rev-vdW-DF2 run on SiO2(101) (α-cristobalite) terminated by 2.4 OH and 2.4 trimethylsilyloxy groups per nm², band of the symmetric C-H stretch of CH3 bonded to Si (the lower in wavenumber of 2 such; one mode per cell) at the reacting site after the step O-H* + HfCl4 → O-HfCl3* + HCl, 1.6 nm² cell (remark: such values missed their lab check in r2SCAN+rVV10; one of several forms of this termination; the product may have lower forms) finished: ν̃_harm = 2893 cm⁻¹
r2SCAN on HSE06 geometries run on ferroelectric orthorhombic hafnium dioxide, nearest-neighbor O_i–O_i pair, charge +1, spin 1/2, about C1 symmetry, nucleus: O with 1 O at 1.32 Å and 3 Hf at 2.15 to 2.80 Å, part of the defect, 1.32 Å from the atom with the most spin (remark: this charge is never the stable one; the electron may be partly the host's own; in a test radical the isotropic part was over 25% off the all-electron value) finished: ¹⁷O A_iso = -36.1 MHz, axial component of the ¹⁷O hyperfine tensor, (A∥ − A_iso)/2 = -49.4 MHz